| Crystal | System | Theory | Remark | Result |
|---|---|---|---|---|
| nucleophilic cleavage by F⁻ of the Si–N bond in the Si(NH<sub>2</sub>)<sub>2</sub>(OH)-NHSiH<sub>3</sub> cluster model of Si3N4 in aqueous media | 3 further explicit waters, etchant at 1 mol/L, associative path | ωB97M-V/SMD//B3LYP-D4 | this method missed its lab check; the change with temperature is unreliable; ωB97M-V's Si-N barriers are far below those from measured etch rates | Gibbs free energy barrier at 80 °C (largest rise from the reactants or any preceding minimum) 84.7 kJ mol⁻¹; log10 of the per-bond transition state theory rate in s⁻¹ at 80 °C in 1 M etchant 0.3 |
| aqueous cleavage of the Zn-O bond of Zn(OH)(H2O)2-OGa(OH)2(H2O) (a cluster model of an oxide of In, Ga, Zn or Sn, such as IGZO or ITO) by F⁻ | 3 further explicit waters, etchant at 1 mol/L, a path on which the metal first binds the new group | ωB97M-V/SMD//B3LYP-D4 | this method missed its lab check; the change with temperature is unreliable; the metal has fewer neighbors than in many solids, so may react far more easily than its film; the metal may hold too few waters; ωB97M-V's barriers on metals are below measured ones; forms with a further bridge, which can be much lower, were left out | Gibbs free energy barrier at 80 °C (largest rise from the reactants or any preceding minimum) 38.3 kJ mol⁻¹; log10 of the per-bond transition state theory rate in s⁻¹ at 80 °C in 1 M etchant 7.2 |
| H<sub>3</sub>O⁺-assisted cleavage of the Si–O bond by HF in water for the Si(OH)<sub>2</sub>F-OSiH<sub>3</sub> cluster model of SiO<sub>2</sub> | 3 further explicit waters, etchant at 1 mol/L, its parts already together, associative path | ωB97M-V/SMD//B3LYP-D4 | this method missed its lab check; the change with temperature is unreliable | Gibbs free energy barrier at 80 °C (largest rise from the reactants or any preceding minimum) 64.0 kJ mol⁻¹; log10 of the pseudo-first-order Eyring rate constant per bond in s⁻¹ at 80 °C and 1 mol/L preassociated etchant 3.4 |
| water attack facilitated by H<sub>3</sub>PO<sub>4</sub>(aq) on the SiN_x model cluster Si(NHSiH<sub>3</sub>)<sub>2</sub>(OH)-NHSiH<sub>3</sub> with rupture of the Si–N bond | 3 further explicit waters, etchant at 1 mol/L, associative path | ωB97M-V/SMD//B3LYP-D4 | this method missed its lab check; the change with temperature is unreliable; ωB97M-V's Si-N barriers are far below those from measured etch rates | Gibbs free energy barrier at 80 °C (largest rise from the reactants or any preceding minimum) 67.0 kJ mol⁻¹; log10 of the per-bond transition state theory rate in s⁻¹ at 80 °C in 1 M etchant 3.0; Gibbs free energy barrier at 160 °C (largest rise from the reactants or any preceding minimum) 85.7 kJ mol⁻¹; log10 of the per-bond transition state theory rate in s⁻¹ at 160 °C in 1 M etchant 2.6 |
| the aqueous cleavage of the Si-Si bond of SiH(GeH3)(SiH3)-SiH3 (a cluster model of SiGe) by HF2⁻ | 3 further explicit waters, etchant at 1 mol/L, associative path | ωB97M-V/SMD//B3LYP-D4 | this method missed its lab check; the change with temperature is unreliable | Gibbs free energy barrier at 80 °C (largest rise from the reactants or any preceding minimum) 130.8 kJ mol⁻¹; log10 of the per-bond transition state theory rate in s⁻¹ at 80 °C in 1 M etchant -6.5 |
| aqueous cleavage of the Ge-F bond of [GeF5-F]²⁻ by OH⁻ | 3 further explicit waters, etchant at 1 mol/L, dissociative path | ωB97M-V/SMD//B3LYP-D4 | this method missed its lab check; the change with temperature is unreliable; continuum solvation is poor at so high a charge; rough, as its top isn't a saddle | Gibbs free energy barrier at 80 °C (largest rise from the reactants or any preceding minimum) 152.7 kJ mol⁻¹; log10 of the per-bond transition state theory rate in s⁻¹ at 80 °C in 1 M etchant -9.7 |
| Si-H bond cleavage in Si(GeH<sub>3</sub>)<sub>2</sub>(SiH<sub>3</sub>)-H (SiGe cluster model) by aqueous OH⁻ | 3 further explicit waters, etchant at 1 mol/L, associative path | ωB97M-V/SMD//B3LYP-D4 | this method missed its lab check; the change with temperature is unreliable | Gibbs free energy barrier at 80 °C (largest rise from the reactants or any preceding minimum) 89.6 kJ mol⁻¹; log10 of the per-bond transition state theory rate in s⁻¹ at 80 °C in 1 M etchant -0.4 |
| the aqueous cleavage of the Ta-O bond of TaO(OH)2-OTaO(OH)2 (a cluster model of Ta2O5) by Cl⁻ | 3 further explicit waters, etchant at 1 mol/L, a path on which the metal first binds the new group | ωB97M-V/SMD//B3LYP-D4 | this method missed its lab check; the change with temperature is unreliable; the metal has fewer neighbors than in many solids, so may react far more easily than its film; the metal may hold too few waters; ωB97M-V's barriers on metals are below measured ones; forms with a further bridge, which can be much lower, were left out | activation free energy at 80 °C (largest rise from the reactants or any earlier minimum, on or off the pathway) 64.2 kJ mol⁻¹; log10 of the per-bond transition state theory rate in s⁻¹ at 80 °C in 1 M etchant 3.4 |
| aqueous-phase acidic hydrolysis of the silicon–nitrogen bond by H<sub>3</sub>O⁺ in silicon nitride modeled as the Si(OH)<sub>3</sub>-NHSiH<sub>3</sub> cluster | 3 further explicit waters, etchant at 1 mol/L, associative path | ωB97M-V/SMD//B3LYP-D4 | this method missed its lab check; the change with temperature is unreliable; ωB97M-V's Si-N barriers are far below those from measured etch rates | Gibbs free energy barrier at 80 °C (largest rise from the reactants or any preceding minimum) 54.5 kJ mol⁻¹; log10 of the per-bond transition state theory rate in s⁻¹ at 80 °C in 1 M etchant 4.8; Gibbs free energy barrier at 160 °C (largest rise from the reactants or any preceding minimum) 71.8 kJ mol⁻¹; log10 of the per-bond transition state theory rate in s⁻¹ at 160 °C in 1 M etchant 4.3 |
| aqueous cleavage of the Si-O bond of Si(CH3)3-OSi(OH)3 (a cluster model of a silylated oxide or low-k film) by water (helped by H2PO4⁻) | 3 further explicit waters, etchant at 1 mol/L, direct path with no adduct | ωB97M-V/SMD//B3LYP-D4 | this method missed its lab check; the change with temperature is unreliable | Gibbs free energy barrier at 80 °C (largest rise from the reactants or any preceding minimum) 119.0 kJ mol⁻¹; log10 of the per-bond transition state theory rate in s⁻¹ at 80 °C in 1 M etchant -4.7; Gibbs free energy barrier at 160 °C (largest rise from the reactants or any preceding minimum) 135.9 kJ mol⁻¹; log10 of the per-bond transition state theory rate in s⁻¹ at 160 °C in 1 M etchant -3.4 |
| aqueous cleavage of the Si-O bond of Si(C3H7)(OH)2-OSiH3 (a cluster model of a low-k film or a silane's monolayer) by HF2⁻ | 3 further explicit waters, etchant at 1 mol/L, associative path | ωB97M-V/SMD//B3LYP-D4 | this method missed its lab check; the change with temperature is unreliable; a lower path may exist | Gibbs free energy barrier at 80 °C (largest rise from the reactants or any preceding minimum) 74.1 kJ mol⁻¹; log10 of the per-bond transition state theory rate in s⁻¹ at 80 °C in 1 M etchant 1.9 |
| water attack facilitated by H<sub>3</sub>PO<sub>4</sub>(aq) on the SiN_x model cluster Si(NH<sub>2</sub>)<sub>3</sub>-NHSi(NH<sub>2</sub>)<sub>3</sub> with rupture of the Si–N bond | 3 further explicit waters, etchant at 1 mol/L, associative path | ωB97M-V/SMD//B3LYP-D4 | this method missed its lab check; the change with temperature is unreliable; probably overstates the barrier, as another protonated group would leave first; ωB97M-V's Si-N barriers are far below those from measured etch rates | activation free energy at 80 °C (largest rise from the reactants or any earlier minimum, on or off the pathway) 41.0 kJ mol⁻¹; log10 of the per-bond transition state theory rate in s⁻¹ at 80 °C in 1 M etchant 6.8; activation free energy at 160 °C (largest rise from the reactants or any earlier minimum, on or off the pathway) 40.4 kJ mol⁻¹; log10 of the per-bond transition state theory rate in s⁻¹ at 160 °C in 1 M etchant 8.1 |
| aqueous cleavage of the Si-N bond of Si(NH2)2-NH in the ring Si(NH2)2NH(SiH2NH)2 (a cluster model of silicon nitride) by F⁻ | 3 further explicit waters, etchant at 1 mol/L, associative path | ωB97M-V/SMD//B3LYP-D4 | this method missed its lab check; the change with temperature is unreliable; ωB97M-V's Si-N barriers are far below those from measured etch rates | Gibbs free energy barrier at 80 °C (largest rise from the reactants or any preceding minimum) 91.2 kJ mol⁻¹; log10 of the per-bond transition state theory rate in s⁻¹ at 80 °C in 1 M etchant -0.6 |
| Ga(OH)<sub>2</sub>(H<sub>2</sub>O)–AsH<sub>2</sub> + H2O (aqueous Ga–As cleavage, GaAs cluster model) | 1 further explicit water, in pure water, hydrolysis | ωB97M-V/SMD//B3LYP-D4 | this method missed its lab check; the change with temperature is unreliable; the metal has fewer neighbors than in many solids, so may react far more easily than its film; the metal may hold too few waters; ωB97M-V's barriers on metals are below measured ones | Gibbs free energy barrier at 80 °C (largest rise from the reactants or any preceding minimum) 92.0 kJ mol⁻¹; common logarithm of the transition-state theory (TST) rate per bond per second in pure water at 80 °C -0.7; Gibbs free energy barrier at 160 °C (largest rise from the reactants or any preceding minimum) 104.5 kJ mol⁻¹; common logarithm of the transition-state theory (TST) rate per bond per second in pure water at 160 °C 0.4 |
| HF<sub>2</sub>⁻ attack on a Si(OSiH<sub>3</sub>)<sub>2</sub>Cl-OSiH<sub>3</sub> cluster representing SiO<sub>2</sub> with Si–O bond rupture in aqueous medium | 3 further explicit waters, etchant at 1 mol/L, associative path | ωB97M-V/SMD//B3LYP-D4 | this method missed its lab check; the change with temperature is unreliable | Gibbs free energy barrier at 80 °C (largest rise from the reactants or any preceding minimum) 55.0 kJ mol⁻¹; log10 of the per-bond transition state theory rate in s⁻¹ at 80 °C in 1 M etchant 4.7 |
| Si–N bond cleavage by HF together with H<sub>3</sub>O⁺ in the silicon nitride cluster model Si(NH<sub>2</sub>)<sub>3</sub>-NHSiF<sub>3</sub> in aqueous solution | 3 further explicit waters, etchant at 1 mol/L, its parts already together, associative path | ωB97M-V/SMD//B3LYP-D4 | this method missed its lab check; the change with temperature is unreliable; probably overstates the barrier, as another protonated group would leave first; ωB97M-V's Si-N barriers are far below those from measured etch rates | Gibbs free energy barrier at 80 °C (largest rise from the reactants or any preceding minimum) 93.7 kJ mol⁻¹; log10 of the pseudo-first-order Eyring rate constant per bond in s⁻¹ at 80 °C and 1 mol/L preassociated etchant -1.0 |
| nucleophilic cleavage by F⁻ of the Si–N bond in the Si(NH<sub>2</sub>)<sub>2</sub>F-NHSiH<sub>3</sub> cluster model of Si3N4 in aqueous media | no further explicit waters, etchant at 1 mol/L, associative path | ωB97M-V/SMD//B3LYP-D4 | this method missed its lab check; the change with temperature is unreliable; with so few waters the separated reactants lie too high, so the etchant seems too reactive; ωB97M-V's Si-N barriers are far below those from measured etch rates | Gibbs free energy barrier at 80 °C (largest rise from the reactants or any preceding minimum) 126.3 kJ mol⁻¹; log10 of the per-bond transition state theory rate in s⁻¹ at 80 °C in 1 M etchant -5.8 |
| the aqueous cleavage of the Si-C bond of SiF3-CH3 (a cluster model of a low-k organosilicate) by acid hydrolysis with H3O⁺ | 1 further explicit water, etchant at 1 mol/L, associative path | ωB97M-V/SMD//B3LYP-D4 | this method missed its lab check; the change with temperature is unreliable; with so few waters the separated reactants lie too high, so the etchant seems too reactive | Gibbs free energy barrier at 80 °C (largest rise from the reactants or any preceding minimum) 211.4 kJ mol⁻¹; log10 of the per-bond transition state theory rate in s⁻¹ at 80 °C in 1 M etchant -18.4; Gibbs free energy barrier at 160 °C (largest rise from the reactants or any preceding minimum) 223.9 kJ mol⁻¹; log10 of the per-bond transition state theory rate in s⁻¹ at 160 °C in 1 M etchant -14.0 |
| the aqueous cleavage of the Si-Br bond of Si(SiH3)3-Br (a cluster model of silicon after a halogen's etch) by H3PO4 | 3 further explicit waters, etchant at 1 mol/L, associative path | ωB97M-V/SMD//B3LYP-D4 | this method missed its lab check; the change with temperature is unreliable; rough, as its top isn't a saddle | Gibbs free energy barrier at 80 °C (largest rise from the reactants or any preceding minimum) 60.2 kJ mol⁻¹; log10 of the per-bond transition state theory rate in s⁻¹ at 80 °C in 1 M etchant 4.0; Gibbs free energy barrier at 160 °C (largest rise from the reactants or any preceding minimum) 75.7 kJ mol⁻¹; log10 of the per-bond transition state theory rate in s⁻¹ at 160 °C in 1 M etchant 3.8 |
| breaking of the Y-O bond in a cluster model of Y<sub>2</sub>O<sub>3</sub>, Y(OH)<sub>2</sub>(H<sub>2</sub>O)-OY(OH)<sub>2</sub>(H<sub>2</sub>O), on reaction with H<sub>3</sub>PO<sub>4</sub> in the aqueous phase | 3 further explicit waters, etchant at 1 mol/L, a path on which the metal first binds the new group | ωB97M-V/SMD//B3LYP-D4 | this method missed its lab check; the change with temperature is unreliable; the metal has fewer neighbors than in many solids, so may react far more easily than its film; the metal may hold too few waters; ωB97M-V's barriers on metals are below measured ones; forms with a further bridge, which can be much lower, were left out | Gibbs free energy barrier at 80 °C (largest rise from the reactants or any preceding minimum) 53.8 kJ mol⁻¹; log10 of the per-bond transition state theory rate in s⁻¹ at 80 °C in 1 M etchant 4.9; Gibbs free energy barrier at 160 °C (largest rise from the reactants or any preceding minimum) 55.2 kJ mol⁻¹; log10 of the per-bond transition state theory rate in s⁻¹ at 160 °C in 1 M etchant 6.3 |
| Al(OH)F(H<sub>2</sub>O)–OAl(OH)<sub>2</sub>(H<sub>2</sub>O) + H2O (aqueous Al–O cleavage, Al<sub>2</sub>O<sub>3</sub> cluster model) | 3 further explicit waters, in pure water, hydrolysis | ωB97M-V/SMD//B3LYP-D4 | this method missed its lab check; the change with temperature is unreliable; the metal has fewer neighbors than in many solids, so may react far more easily than its film; the metal may hold too few waters; ωB97M-V's barriers on metals are below measured ones; forms with a further bridge, which can be much lower, were left out | Gibbs free energy barrier at 80 °C (largest rise from the reactants or any preceding minimum) 38.7 kJ mol⁻¹; common logarithm of the transition-state theory (TST) rate per bond per second in pure water at 80 °C 7.1; Gibbs free energy barrier at 160 °C (largest rise from the reactants or any preceding minimum) 47.1 kJ mol⁻¹; common logarithm of the transition-state theory (TST) rate per bond per second in pure water at 160 °C 7.3 |
| H<sub>2</sub>O<sub>2</sub>-mediated Hf–O bond scission in the HfO<sub>2</sub> model cluster Hf(OH)<sub>2</sub>F-OHf(OH)<sub>3</sub> in water without cleavage of the etchant's O–O bond | 3 further explicit waters, etchant at 1 mol/L, a path on which the metal first binds the new group | ωB97M-V/SMD//B3LYP-D4 | this method missed its lab check; the change with temperature is unreliable; the metal has fewer neighbors than in many solids, so may react far more easily than its film; the metal may hold too few waters; ωB97M-V's barriers on metals are below measured ones; forms with a further bridge, which can be much lower, were left out | Gibbs free energy barrier at 80 °C (largest rise from the reactants or any preceding minimum) 58.6 kJ mol⁻¹; log10 of the per-bond transition state theory rate in s⁻¹ at 80 °C in 1 M etchant 4.2 |
| the aqueous oxidation of the Si-Ge bond of Si(GeH3)(OH)2-GeH3 (a cluster model of SiGe) by H2O2 with NH3 | 3 further explicit waters, etchant at 1 mol/L, its parts already together, multistep oxidation | ωB97M-V/SMD//B3LYP-D4 | this method missed its lab check; the change with temperature is unreliable; ωB97M-V's barriers for Ge and SiGe are far above those from measured etch rates | Gibbs free energy barrier at 80 °C (largest rise from the reactants or any preceding minimum) 54.3 kJ mol⁻¹; log10 of the pseudo-first-order Eyring rate constant per bond in s⁻¹ at 80 °C and 1 mol/L preassociated etchant 4.8 |
| the aqueous oxidation of the In-P bond of In(OH)2(H2O)-PH2 (a cluster model of InP) by HO2⁻ | 3 further explicit waters, etchant at 1 mol/L, multistep oxidation | ωB97M-V/SMD//B3LYP-D4 | this method missed its lab check; the change with temperature is unreliable; B3LYP-D4 and ωB97M-V disagree, so the saddle may be misplaced; probably too high, as this functional overestimates saddles with a long O-O bond; the metal has fewer neighbors than in many solids, so may react far more easily than its film; the metal may hold too few waters; ωB97M-V's barriers on metals are below measured ones | Gibbs free energy barrier at 80 °C (largest rise from the reactants or any preceding minimum) 113.2 kJ mol⁻¹; log10 of the per-bond transition state theory rate in s⁻¹ at 80 °C in 1 M etchant -3.9 |